Relaxed structures from a DFT study of interstitial C near the interface of nitrided SiO2 on the polar faces of 4H-SiC

They can include metastable forms and reference structures, such as a clean host or a free molecule. Learned potentials proposed many of the starting structures, and made any amorphous part.

A periodic cell (C84H3N13O62Si122, charge -1, net moment 1 μB), relaxed in r2SCAN:
284
Lattice="11.0972 0 0 -0.4268 11.089 0 -0.4669 -0.38 26.8402" pbc="T T T"
C 7.976 0.699 0.556
C 2.022 2.07 0.722
C 3.276 7.289 0.705
C 0.195 7.952 0.691
C 10.122 2.94 0.804
C 6.33 6.514 0.759
N 4.998 1.382 0.927
C 1.209 5.063 0.87
N 8.367 8.79 0.891
N 5.398 9.569 0.872
N 10.537 10.975 0.903
N 7.088 3.611 0.976
N 4.187 4.289 0.979
N 9.243 5.826 1.01
N 2.442 10.255 0.953
Si 9.721 1.138 1.313
Si 5.019 7.854 1.28
Si 1.985 8.555 1.334
Si 10.038 9.293 1.299
Si 7.096 10.01 1.259
Si 1.571 0.332 1.361
Si 6.675 1.905 1.352
Si 3.751 2.594 1.365
Si 0.757 3.337 1.429
Si 8.771 4.138 1.431
Si 5.835 4.78 1.442
Si 2.937 5.519 1.434
Si 8.041 7.078 1.4
Si 4.132 10.762 1.363
Si -0.165 6.254 1.468
C 9.677 1.138 3.217
C 6.703 1.861 3.244
C 4.987 7.777 3.199
C 1.985 8.502 3.232
C 10.118 9.244 3.212
C 7.122 10.032 3.189
C 1.571 0.384 3.252
C 3.707 2.596 3.262
C 0.739 3.339 3.296
C 8.825 4.093 3.3
C 5.849 4.831 3.307
C 2.876 5.567 3.3
C -0.126 6.292 3.319
C 7.972 7.061 3.277
C 4.136 10.738 3.251
Si 8.83 10.492 3.847
Si 6.27 0.145 3.879
Si 3.281 0.875 3.892
Si 0.293 1.61 3.886
Si 8.4 2.358 3.89
Si 5.42 3.094 3.901
Si 2.447 3.833 3.916
Si 10.54 4.566 3.923
Si 7.551 5.333 3.922
Si 4.577 6.068 3.907
Si 1.584 6.792 3.909
Si 9.682 7.543 3.904
Si 6.692 8.301 3.86
Si 3.704 9.011 3.863
Si 0.715 9.744 3.874
C 6.271 0.145 5.779
C 3.286 0.88 5.785
C 0.295 1.614 5.776
C 8.406 2.358 5.782
C 5.427 3.1 5.789
C 2.443 3.841 5.797
C 10.543 4.576 5.8
C 7.552 5.331 5.801
C 4.575 6.07 5.793
C 1.582 6.797 5.798
C 9.682 7.543 5.79
C 6.689 8.289 5.768
C 3.706 9.01 5.771
C 0.721 9.743 5.771
C 8.83 10.487 5.753
Si 1.577 0.378 6.396
Si 9.684 1.117 6.391
Si 6.702 1.867 6.415
Si 3.723 2.607 6.411
Si 0.731 3.343 6.407
Si 8.828 4.091 6.405
Si 5.847 4.831 6.421
Si 2.871 5.57 6.415
Si -0.134 6.311 6.409
Si 7.973 7.056 6.416
Si 4.989 7.791 6.416
Si 2.003 8.52 6.42
Si 10.112 9.265 6.408
Si 7.122 10.005 6.403
Si 4.137 10.736 6.41
C 1.581 0.375 8.273
C 9.685 1.114 8.268
C 6.702 1.872 8.303
C 3.73 2.613 8.287
C 0.733 3.348 8.284
C 8.823 4.099 8.276
C 5.844 4.831 8.308
C 2.875 5.572 8.292
C -0.137 6.318 8.282
C 7.975 7.053 8.307
C 4.987 7.788 8.306
C 2.002 8.521 8.316
C 10.114 9.27 8.298
C 7.121 10.004 8.295
C 4.137 10.736 8.305
Si -0.12 -0.095 8.928
Si 7.982 0.638 8.931
Si 4.994 1.375 8.939
Si 2.031 2.091 8.884
Si 10.091 2.849 8.864
Si 7.128 3.603 8.937
Si 4.141 4.337 8.95
Si 1.16 5.107 8.89
Si 9.264 5.816 8.932
Si 6.265 6.557 8.945
Si 0.288 8.032 8.948
Si 8.406 8.782 8.934
Si 5.415 9.504 8.947
Si 3.284 7.29 8.958
Si 2.428 10.246 8.951
C 2.043 2.084 10.74
C 10.086 2.849 10.709
C 1.164 5.122 10.748
C -0.11 -0.084 10.826
C 7.986 0.644 10.825
C 4.991 1.377 10.831
C 7.137 3.61 10.829
C 9.27 5.815 10.83
C 6.265 6.558 10.839
C 8.406 8.791 10.82
C 5.409 9.495 10.847
C 4.144 4.341 10.856
C 3.275 7.284 10.863
C 0.276 8.031 10.851
C 2.424 10.244 10.857
Si 0.731 3.351 11.152
Si 9.71 1.157 11.429
Si 6.699 1.884 11.442
Si 8.868 4.078 11.44
Si 7.982 7.06 11.433
Si 1.591 0.411 11.494
Si 3.703 2.612 11.463
Si 5.863 4.835 11.486
Si 2.842 5.554 11.499
Si -0.121 6.292 11.497
Si 4.977 7.766 11.509
Si 1.98 8.512 11.487
Si 10.11 9.293 11.462
Si 7.116 10.01 11.455
Si 4.138 10.738 11.471
C 0.734 3.35 12.873
C 9.729 1.186 13.321
C 6.688 1.894 13.307
C 7.987 7.071 13.287
C 7.108 10.02 13.339
C 3.691 2.623 13.367
C 8.91 4.065 13.351
C 5.906 4.845 13.397
C 2.824 5.52 13.435
C -0.124 6.273 13.448
C 4.954 7.742 13.438
C 1.958 8.512 13.359
C 10.097 9.328 13.354
C 4.14 10.726 13.36
C 1.596 0.437 13.465
Si 0.366 1.851 13.887
Si 8.413 2.376 13.916
Si 2.216 3.747 13.89
Si -0.363 4.401 13.923
Si 7.672 5.346 13.928
Si 9.663 7.602 13.948
Si 8.804 10.57 13.929
Si 6.262 0.171 13.957
Si 3.337 0.901 14.011
Si 5.426 3.137 13.989
Si 6.695 8.275 13.979
Si 3.658 9.007 13.964
Si 0.695 9.773 14.04
Si 4.551 5.974 14.073
Si 1.576 6.774 14.099
C 0.756 3.282 15.189
O 7.999 5.467 15.526
H 6.713 8.272 15.458
O 3.654 0.981 15.634
O 8.407 2.212 15.551
N 9.452 7.801 15.647
O 3.399 9.016 15.574
O 8.573 10.759 15.566
N 6.33 0.419 15.703
N 5.387 3.099 15.742
O 4.565 5.676 15.71
N 0.644 9.516 15.767
N 1.669 6.872 15.863
Si 7.955 0.782 16.205
Si 5.076 1.467 16.303
H 0.746 3.247 16.277
Si 2.021 8.547 16.345
Si 9.106 6.285 16.407
O 10.485 5.384 16.498
Si 5.035 4.482 16.735
Si 10.357 8.898 16.676
Si 0.68 6.212 17.172
O 6.189 5.104 17.687
O 7.991 0.962 17.777
O 3.936 3.921 17.83
O 8.438 6.509 17.826
C -0.046 7.712 17.797
O 9.588 9.798 17.822
O 4.948 1.522 17.919
O 2.442 8.761 17.864
Si 7.034 6.189 18.534
O 1.213 5.644 18.616
O 6.265 7.608 18.62
O 0.63 0.315 18.745
Si 4.042 2.595 18.774
O 2.596 1.946 19.043
O -0.155 7.891 19.108
Si 7.818 0.427 19.286
O 6.388 10.247 19.274
Si 10.142 10.379 19.252
Si 2.682 8.876 19.455
Si 5.826 8.769 19.648
Si 1.895 0.658 19.691
O 4.25 8.754 19.743
O 9.276 0.055 19.832
O 2.396 10.436 19.834
O 7.45 5.598 19.966
Si 0.662 6.543 19.968
O 7.376 1.676 20.205
O 4.691 2.862 20.221
O 10.161 5.922 20.17
O 1.915 7.716 20.239
O -0.361 9.806 20.701
Si 8.832 5.356 20.807
O 8.941 3.739 21.006
O 6.383 8.359 21.108
O 1.359 0.932 21.216
Si 7.889 2.608 21.438
O 1.127 5.768 21.387
Si 5.109 2.611 21.756
Si 0.23 10.714 21.907
O 6.539 3.324 22.004
O 5.371 1.05 22.133
O 8.537 6.045 22.247
O 7.757 10.284 22.167
Si 6.678 9.132 22.476
O 8.567 1.717 22.608
O 3.943 3.115 22.74
O 1.307 9.938 22.843
O 10.589 0.078 22.914
Si 1.257 5.823 22.959
Si 9.012 0.239 23.068
O 5.369 9.796 23.154
Si 5.304 0.199 23.503
O 1.79 4.396 23.508
Si 7.703 6.533 23.507
O 2.33 6.928 23.472
O 7.297 8.084 23.498
O 6.356 5.648 23.683
O -0.117 6.153 23.754
O 3.773 0.178 23.948
Si 3.131 3.679 24.005
Si 2.063 10.346 24.21
O 8.625 -0.084 24.629
O 6.169 0.826 24.746
O 4.575 7.31 24.735
O 4.143 4.681 24.778
Si 5.26 5.84 24.837
O 8.597 6.466 24.84
Si 2.973 7.507 24.812
O 2.61 2.55 25.047
O 2.561 9.039 24.999
Si 10.108 6.037 25.098
O 1.535 0.123 25.178
O -0.069 2.124 25.22
O 8.274 2.326 25.355
Si 7.606 0.825 25.513
O 9.994 4.447 25.471
Si 1.418 1.653 25.684
Si 9.729 2.893 25.821
O 2.505 6.676 26.139
O -0.318 7.143 26.128
O 6.1 5.822 26.217
H 0.789 4.69 26.621

A periodic cell (C84H3N13O62Si122, charge -1, net moment 1 μB), relaxed in r2SCAN:
284
Lattice="11.0972 0 0 -0.4268 11.089 0 -0.4669 -0.38 26.8402" pbc="T T T"
C 8.006 0.71 0.55
C 3.302 7.286 0.702
C 0.222 7.954 0.683
C 2.05 2.08 0.751
C 10.154 2.946 0.811
C 6.358 6.518 0.761
N 5.017 1.383 0.934
C 1.233 5.066 0.879
N 8.388 8.792 0.889
N 5.419 9.572 0.871
N 10.56 10.979 0.904
N 7.11 3.613 0.974
N 4.208 4.289 0.987
N 9.264 5.829 1.009
N 2.463 10.256 0.96
Si 9.744 1.142 1.313
Si 6.697 1.906 1.348
Si 5.042 7.857 1.279
Si 2.007 8.555 1.33
Si 10.06 9.295 1.293
Si 7.118 10.017 1.252
Si 1.593 0.334 1.367
Si 3.775 2.596 1.381
Si 0.781 3.342 1.444
Si 8.793 4.139 1.429
Si 5.857 4.781 1.44
Si 2.959 5.519 1.439
Si 8.063 7.082 1.404
Si 4.152 10.764 1.366
Si -0.145 6.256 1.465
C 9.693 1.138 3.217
C 6.719 1.861 3.243
C 5.002 7.777 3.198
C 2.001 8.499 3.229
C 10.134 9.243 3.208
C 7.137 10.033 3.184
C 1.586 0.383 3.256
C 3.725 2.596 3.272
C 0.755 3.34 3.306
C 8.84 4.093 3.298
C 5.865 4.832 3.305
C 2.892 5.566 3.304
C -0.111 6.292 3.317
C 7.989 7.062 3.279
C 4.151 10.738 3.253
Si 8.844 10.491 3.843
Si 6.284 0.145 3.877
Si 3.295 0.873 3.895
Si 0.307 1.609 3.888
Si 8.414 2.357 3.887
Si 5.437 3.093 3.903
Si 2.463 3.833 3.921
Si 10.553 4.566 3.923
Si 7.564 5.333 3.92
Si 4.592 6.067 3.906
Si 1.598 6.79 3.909
Si 9.697 7.543 3.903
Si 6.706 8.302 3.857
Si 3.717 9.009 3.862
Si 0.729 9.742 3.872
C 8.836 10.482 5.749
C 6.276 0.141 5.778
C 3.291 0.876 5.787
C 0.301 1.609 5.777
C 8.412 2.354 5.779
C 5.434 3.097 5.789
C 2.45 3.838 5.8
C 10.548 4.572 5.8
C 7.557 5.327 5.798
C 4.581 6.067 5.792
C 1.588 6.794 5.797
C 9.688 7.54 5.788
C 6.694 8.285 5.765
C 3.711 9.007 5.77
C 0.727 9.738 5.77
Si 1.581 0.372 6.395
Si 9.688 1.112 6.388
Si 6.706 1.862 6.413
Si 3.728 2.603 6.411
Si 0.736 3.338 6.404
Si 8.831 4.087 6.4
Si 5.851 4.827 6.419
Si 2.877 5.567 6.414
Si -0.129 6.307 6.406
Si 7.976 7.052 6.412
Si 4.992 7.788 6.414
Si 2.008 8.516 6.419
Si 10.116 9.26 6.405
Si 7.126 10.001 6.4
Si 4.141 10.732 6.41
C 1.578 0.366 8.273
C 9.682 1.106 8.263
C 6.698 1.865 8.299
C 3.726 2.606 8.287
C 0.731 3.339 8.279
C 8.819 4.091 8.269
C 5.838 4.824 8.305
C 2.872 5.567 8.291
C -0.139 6.311 8.279
C 7.97 7.046 8.302
C 4.982 7.781 8.305
C 1.999 8.515 8.316
C 10.11 9.262 8.295
C 7.117 9.997 8.292
C 4.132 10.729 8.306
Si -0.125 -0.104 8.925
Si 7.976 0.631 8.926
Si 4.988 1.368 8.938
Si 2.027 2.08 8.883
Si 10.087 2.841 8.852
Si 7.121 3.595 8.93
Si 4.133 4.33 8.949
Si 1.158 5.097 8.883
Si 9.259 5.808 8.921
Si 6.257 6.55 8.94
Si 0.284 8.025 8.944
Si 8.4 8.774 8.929
Si 5.409 9.497 8.945
Si 3.278 7.283 8.96
Si 2.422 10.238 8.954
C 2.031 2.068 10.74
C 10.076 2.841 10.694
C 1.156 5.107 10.739
C -0.124 -0.096 10.824
C 7.972 0.635 10.818
C 4.976 1.368 10.83
C 7.121 3.6 10.82
C 9.258 5.804 10.816
C 6.246 6.547 10.832
C 0.264 8.02 10.846
C 8.392 8.777 10.816
C 5.394 9.485 10.843
C 4.126 4.331 10.857
C 3.26 7.276 10.87
C 2.409 10.232 10.863
Si 0.72 3.336 11.141
Si 9.695 1.152 11.415
Si 6.684 1.874 11.439
Si 8.854 4.066 11.418
Si 7.963 7.043 11.418
Si 7.1 10 11.448
Si 1.572 0.396 11.5
Si 3.687 2.601 11.465
Si 5.843 4.822 11.478
Si 2.825 5.546 11.503
Si -0.129 6.275 11.473
Si 4.963 7.757 11.51
Si 1.961 8.503 11.495
Si 10.094 9.28 11.458
Si 4.125 10.729 11.47
C 0.723 3.33 12.863
C 9.71 1.185 13.293
C 6.666 1.885 13.301
C 8.888 4.05 13.318
C 7.958 7.039 13.27
C 7.086 10.008 13.327
C 3.665 2.611 13.371
C 5.873 4.827 13.387
C -0.133 6.247 13.41
C 4.935 7.733 13.445
C 1.928 8.502 13.378
C 10.066 9.302 13.353
C 4.121 10.717 13.358
C 1.566 0.418 13.486
C 2.798 5.514 13.45
Si 0.335 1.841 13.884
Si 8.39 2.366 13.908
Si 2.19 3.738 13.895
Si -0.391 4.382 13.88
Si 7.635 5.31 13.897
Si 9.647 7.545 13.894
Si 8.778 10.574 13.903
Si 6.247 0.164 13.961
Si 3.313 0.888 14.014
Si 5.401 3.123 13.997
Si 6.685 8.263 13.974
Si 3.638 9.003 13.96
Si 4.529 5.962 14.079
Si 1.54 6.762 14.11
Si 0.646 9.754 14.065
C 0.704 3.293 15.183
O 8.372 2.247 15.541
O 7.93 5.356 15.51
H 6.73 8.258 15.453
O 8.558 10.84 15.503
O 3.632 0.966 15.631
N 9.476 7.631 15.577
O 3.368 9.031 15.575
N 6.315 0.423 15.697
O 4.532 5.665 15.714
N 5.356 3.096 15.751
N 0.56 9.467 15.809
N 1.587 6.891 15.895
Si 7.942 0.809 16.219
Si 5.057 1.453 16.305
H 0.679 3.273 16.27
Si 2 8.564 16.332
Si 8.994 6.201 16.387
Si 10.26 8.735 16.626
O 10.409 5.411 16.679
Si 4.989 4.472 16.756
Si 0.562 6.343 17.201
O 8.971 9.359 17.401
O 6.1 5.136 17.737
O -0.107 7.762 17.726
O 7.995 0.95 17.781
O 3.878 3.89 17.83
O 8.3 6.574 17.754
O 4.895 1.495 17.909
O 2.402 8.699 17.863
Si 6.936 6.269 18.541
O 1.16 5.752 18.603
O 6.135 7.655 18.675
C 8.77 9.813 18.667
O 0.59 0.122 18.835
Si 3.977 2.545 18.759
O 2.517 1.884 18.974
Si 7.976 0.196 19.271
O 6.139 10.31 19.432
Si 2.558 8.848 19.456
Si 1.872 0.604 19.696
Si 5.668 8.798 19.736
Si 10.038 10.509 19.685
O 2.418 10.412 19.837
O 4.07 8.524 19.874
O 7.467 5.72 19.957
O 7.317 1.572 20.101
Si 0.694 6.394 20.059
O 1.447 7.853 20.128
O 9.427 0.558 20.201
O 4.564 2.805 20.227
O 10.168 6.142 20.163
O 8.959 3.758 20.81
Si 8.834 5.384 20.759
O -0.362 9.781 20.983
O 1.411 0.922 21.241
Si 7.912 2.552 21.23
O 6.263 8.378 21.186
O 1.252 5.657 21.4
Si 5.154 2.603 21.712
O 6.581 3.344 21.809
Si 0.708 -0.303 22.072
O 5.402 1.063 22.171
O 8.605 5.976 22.245
O 7.866 10.247 22.15
O 8.527 1.772 22.54
Si 6.733 9.155 22.501
O 4.043 3.145 22.761
O 10.635 0.245 23.023
Si 9.028 0.316 23.011
Si 1.337 5.785 23.001
O 1.363 9.985 22.962
O 5.505 9.865 23.282
Si 7.759 6.51 23.486
O 2.379 6.936 23.462
O 7.367 8.058 23.466
Si 5.37 0.256 23.56
O 1.874 4.381 23.567
O 6.418 5.62 23.683
O -0.057 6.131 23.735
O 3.846 0.184 24.03
Si 3.229 3.658 24.039
Si 2.148 10.358 24.313
O 8.595 -0.033 24.57
O 4.631 7.291 24.711
O 6.178 0.953 24.801
O 4.219 4.667 24.828
Si 5.331 5.831 24.84
O 8.657 6.457 24.818
Si 3.035 7.494 24.817
O 2.689 2.53 25.073
Si 10.164 6.038 25.089
O 2.636 9.021 25.051
O 0.002 2.147 25.241
O 1.606 0.122 25.275
O 8.336 2.363 25.355
Si 7.639 0.876 25.505
O 10.064 4.459 25.481
Si 1.478 1.668 25.723
Si 9.789 2.906 25.83
O 2.558 6.649 26.132
O -0.27 7.15 26.115
O 6.167 5.85 26.221
H 0.816 4.685 26.63

A periodic cell (C84H3N13O62Si122), relaxed in r2SCAN:
284
Lattice="11.0972 0 0 -0.4268 11.089 0 -0.4669 -0.38 26.8402" pbc="T T T"
C 7.988 0.687 0.543
C 2.024 2.055 0.717
C 3.278 7.279 0.721
C 0.199 7.941 0.676
C 10.125 2.936 0.798
C 6.33 6.507 0.773
N 5.006 1.376 0.923
C 1.214 5.055 0.869
N 8.373 8.781 0.888
N 5.403 9.562 0.873
N 10.544 10.968 0.902
N 7.094 3.606 0.975
N 4.193 4.283 0.981
N 9.248 5.819 1.004
N 2.449 10.248 0.951
Si 9.728 1.13 1.312
Si 6.684 1.898 1.345
Si 5.023 7.849 1.291
Si 1.989 8.549 1.336
Si 10.044 9.285 1.295
Si 7.103 10.001 1.26
Si 1.576 0.322 1.368
Si 3.757 2.586 1.364
Si 0.761 3.33 1.427
Si 8.775 4.133 1.433
Si 2.942 5.509 1.442
Si 8.046 7.071 1.403
Si 4.139 10.756 1.365
Si 5.841 4.772 1.451
Si -0.16 6.247 1.463
C 9.685 1.134 3.216
C 6.713 1.856 3.241
C 4.994 7.774 3.206
C 1.99 8.499 3.234
C 10.127 9.239 3.211
C 7.13 10.028 3.189
C 1.579 0.38 3.256
C 3.714 2.591 3.262
C 0.746 3.335 3.295
C 8.833 4.089 3.301
C 5.857 4.826 3.313
C 2.883 5.562 3.305
C -0.119 6.29 3.316
C 7.98 7.057 3.279
C 4.144 10.735 3.253
Si 8.839 10.488 3.847
Si 6.28 0.141 3.88
Si 3.289 0.871 3.895
Si 0.301 1.607 3.888
Si 8.409 2.355 3.89
Si 5.429 3.088 3.902
Si 2.455 3.829 3.918
Si 10.549 4.564 3.923
Si 7.559 5.33 3.926
Si 4.585 6.064 3.912
Si 1.591 6.788 3.911
Si 9.691 7.54 3.906
Si 6.701 8.298 3.864
Si 3.711 9.008 3.867
Si 0.722 9.741 3.877
C 6.282 0.144 5.782
C 3.295 0.88 5.789
C 0.305 1.615 5.78
C 8.418 2.358 5.785
C 5.438 3.099 5.792
C 2.453 3.84 5.8
C 10.554 4.577 5.803
C 7.563 5.332 5.806
C 4.585 6.07 5.799
C 1.592 6.798 5.802
C 9.693 7.544 5.794
C 6.7 8.289 5.773
C 3.715 9.01 5.776
C 0.731 9.743 5.776
C 8.842 10.486 5.755
Si 1.586 0.378 6.399
Si 9.696 1.117 6.394
Si 6.714 1.867 6.416
Si 3.733 2.608 6.413
Si 0.741 3.344 6.409
Si 8.84 4.093 6.408
Si 5.858 4.831 6.423
Si 2.881 5.571 6.418
Si -0.123 6.312 6.412
Si 7.985 7.058 6.42
Si 5 7.792 6.42
Si 2.013 8.521 6.423
Si 10.122 9.265 6.412
Si 7.135 10.006 6.406
Si 4.147 10.737 6.412
C 1.593 0.379 8.28
C 9.699 1.117 8.274
C 6.717 1.876 8.306
C 3.742 2.619 8.291
C 0.745 3.352 8.29
C 8.838 4.104 8.282
C 5.858 4.835 8.313
C 2.887 5.577 8.298
C -0.124 6.324 8.29
C 7.991 7.059 8.315
C 5.002 7.791 8.313
C 2.014 8.525 8.323
C 10.127 9.273 8.308
C 7.137 10.007 8.302
C 4.15 10.741 8.309
Si -0.107 -0.092 8.936
Si 7.996 0.642 8.934
Si 5.007 1.382 8.936
Si 2.043 2.095 8.886
Si 10.104 2.852 8.867
Si 7.141 3.607 8.936
Si 1.173 5.112 8.895
Si 9.279 5.822 8.938
Si 6.284 6.561 8.949
Si 8.421 8.786 8.945
Si 5.431 9.511 8.947
Si 4.155 4.343 8.951
Si 3.298 7.295 8.959
Si 0.301 8.037 8.956
Si 2.44 10.252 8.953
C 2.055 2.091 10.746
C 10.101 2.855 10.716
C -0.098 -0.081 10.843
C 8.002 0.652 10.832
C 5.006 1.39 10.829
C 7.153 3.617 10.831
C 1.177 5.131 10.758
C 9.287 5.825 10.843
C 6.291 6.566 10.848
C 8.425 8.798 10.842
C 5.428 9.507 10.848
C 4.161 4.352 10.864
C 3.292 7.294 10.867
C 0.292 8.04 10.869
C 2.439 10.253 10.864
Si 0.745 3.357 11.155
Si 9.723 1.163 11.438
Si 6.713 1.892 11.439
Si 8.882 4.086 11.435
Si 1.603 0.418 11.499
Si 3.715 2.621 11.459
Si 5.885 4.844 11.488
Si 2.857 5.565 11.497
Si -0.105 6.302 11.506
Si 8.005 7.069 11.455
Si 5.001 7.775 11.496
Si 1.998 8.523 11.491
Si 10.126 9.299 11.488
Si 7.132 10.021 11.465
Si 4.157 10.754 11.46
C 0.752 3.357 12.88
C 9.742 1.196 13.335
C 6.701 1.907 13.308
C 8.927 4.076 13.344
C 8.017 7.084 13.327
C 4.16 10.75 13.347
C 3.7 2.635 13.365
C 5.932 4.857 13.409
C 2.84 5.536 13.438
C 4.984 7.753 13.418
C 1.985 8.528 13.375
C 10.117 9.335 13.405
C 7.125 10.035 13.357
C 1.605 0.446 13.484
C -0.103 6.287 13.478
Si 0.375 1.866 13.901
Si 8.424 2.391 13.911
Si 2.229 3.763 13.895
Si -0.352 4.409 13.909
Si 7.707 5.352 13.947
Si 3.706 9.027 13.919
Si 6.275 0.19 13.964
Si 3.347 0.912 14.004
Si 5.433 3.145 13.975
Si 9.691 7.608 14.001
Si 6.713 8.289 13.988
Si 8.816 10.587 13.961
Si 4.57 5.994 14.051
Si 1.603 6.789 14.106
Si 0.721 9.785 14.066
C 0.751 3.317 15.202
O 8.404 2.253 15.549
O 8.107 5.445 15.547
H 6.72 8.278 15.47
O 3.524 9.05 15.541
O 3.645 0.976 15.633
O 8.57 10.793 15.598
N 6.327 0.451 15.718
N 5.356 3.109 15.726
O 4.561 5.716 15.69
N 9.537 7.785 15.731
N 0.727 9.509 15.814
N 1.72 6.925 15.886
Si 7.952 0.828 16.206
Si 5.054 1.486 16.303
H 0.735 3.291 16.29
Si 2.164 8.592 16.291
Si 9.118 6.288 16.489
Si 5.023 4.503 16.682
Si -0.601 8.831 16.727
O 10.54 5.494 16.761
Si 0.757 6.368 17.222
O 6.241 5.084 17.567
O 8.011 1.038 17.781
O 3.957 4.019 17.833
O 0.102 7.776 17.767
O 2.584 8.764 17.814
O 4.884 1.573 17.919
O 8.373 6.57 17.875
O 9.746 9.73 17.857
Si 6.922 6.207 18.476
O 1.444 5.878 18.623
O 6.061 7.567 18.555
O 0.533 0.59 18.685
Si 4.025 2.689 18.765
O 2.516 2.194 19.018
O 6.503 10.163 19.102
Si 7.816 0.405 19.244
Si 10.173 10.533 19.195
Si 2.763 9.141 19.355
Si 1.831 0.877 19.606
Si 5.832 8.782 19.592
O 2.397 10.692 19.568
O 9.28 0.09 19.819
O 4.28 9.02 19.802
O 7.169 5.59 19.948
Si 1.044 6.712 20.019
O 9.881 5.681 20.067
O 7.242 1.521 20.248
O 4.671 2.883 20.227
C 10.271 6.939 20.24
O 1.93 8.056 20.202
O -0.2 9.863 20.513
Si 8.47 5.204 20.804
O 8.743 3.621 20.866
O 6.407 8.338 21.028
O 1.367 1.004 21.171
Si 7.79 2.464 21.449
O 1.286 5.814 21.37
Si 5.034 2.571 21.767
Si 0.295 10.729 21.814
O 5.251 1 22.119
O 6.489 3.221 22.061
O 7.752 10.242 22.152
O 8.406 5.86 22.253
Si 6.67 9.087 22.421
O 8.593 1.656 22.584
O 3.883 3.119 22.735
O 10.604 -0.013 22.8
O 1.391 9.989 22.753
Si 9.041 0.173 23.047
Si 1.265 5.815 22.979
O 5.349 9.747 23.081
O 7.269 8.02 23.431
Si 5.301 0.144 23.491
O 1.735 4.369 23.507
Si 7.641 6.469 23.52
O 2.338 6.902 23.49
O 6.288 5.608 23.707
O -0.147 6.151 23.694
O 3.809 0.128 24.046
Si 3.087 3.666 24.017
Si 2.053 10.34 24.195
O 8.693 -0.113 24.619
O 6.234 0.767 24.678
O 4.076 4.688 24.787
O 8.584 6.442 24.81
O 4.556 7.318 24.762
Si 2.952 7.501 24.839
Si 5.207 5.831 24.87
O 2.593 2.525 25.045
O 2.469 9.011 24.986
O 1.493 0.113 25.127
Si 10.103 6.029 25.075
O -0.077 2.115 25.208
O 8.286 2.302 25.332
O 10.001 4.44 25.443
Si 7.646 0.789 25.494
Si 1.401 1.63 25.684
Si 9.728 2.887 25.816
O -0.325 7.134 26.101
O 6.074 5.805 26.227
O 2.494 6.664 26.156
H 0.797 4.684 26.619
